Simulation summary

Compound  Space group  System  Functional  Remark  Result
K2SnHfTe2Se2  P2/m  -  mBEEF  -  direction-averaged hole mass m_h (harmonic mean) 0.258 m0; mixing energy relative to K2SnHfSe4 and K2SnHfTe4 in the P2/m structure 31.39 meV/atom
D019 Ni3In  -  (11-20)-plane biaxial strain: +1.5%  r2SCAN meta-GGA  -  lowest optical phonon frequency at Γ (imaginary shown as negative) 83.47 cm^-1
TiTa2Al4  I4/mmm, no. 139  -  AM05  -  cell volume per atom 16.8 Å^3/atom
BaAg2SeTe  P3m1  -  DFT (PBEsol)  -  formation energy -0.80 eV atom⁻¹
CsCl-type InLa  Pm-3m  -  AM05  -  DOS near E_F (about ±0.2 eV) 0.556 states/eV per atom; average Fermi velocity 3.476 10⁵ m/s
TiV2C2  R-3m  -  DFT (PBEsol)  -  elastic stiffness constant C33 469.1 GPa; elastic stiffness constant C44 111.7 GPa; polycrystalline Poisson's ratio ν (Hill average) 0.254; longitudinal wave speed c_L in a polycrystal 8.743 km/s; v_t (polycrystal) 5.020 km/s; elastic Debye temperature θ_D 761.6 K
LaAuAl5  P4/mmm, no. 123  -  HSE06 hybrid DFT  -  DOS near E_F (about ±0.2 eV) 0.255 states/eV per atom
Si2Ge3C  Imm2, no. 44  (001)-plane biaxial strain: +0.5%  r2SCAN meta-GGA  -  distance from germanium to the furthest atom in its first coordination sphere 2.401 angstrom; perpendicular strain ε_⊥ along the (001) normal -0.353 %
VFe3  Pm-3m  -  r2SCAN meta-GGA  doubtful  lowest optical phonon frequency at Γ (imaginary shown as negative) 185.8 cm^-1
MgRuIrSn  Imm2  -  r²SCAN+SOC  -  DOS near E_F (about ±0.4 eV) 0.418 states/eV per atom
Hf2ZrCN2  I4mm  -  HSE06 hybrid DFT  -  DOS near E_F (about ±0.2 eV) 0.200 states/eV per atom
Sn3SSe2  C2/m, no. 12  in the Pb3SSe2 lattice  HISS+SOC  doubtful: the gap is so narrow that the bands may be crossed or inverted  computed minimum vertical band gap 0.238 eV